When a 2D slab of PtSnSe4 (C2/m) (2 layers thick) is calculated with rev-vdW-DF2, the conduction-band effective mass is 0.49 m_e. When HgCd3S3Se (Cm) is calculated with vdW-DF2 (remark: doubtful: the gap is so narrow that the bands may be inverted), the conduction-band effective mass is 0.04 m_e. When a 2D slab of PbAgI3 (Cmc21) (2 layers thick) is calculated with rev-vdW-DF2, the conduction-band effective mass is 0.40 m_e. We ran HISS on AlGaInP3 (Cc) (remark: doubtful) and found that its conduction-band effective mass is 0.34 m_e.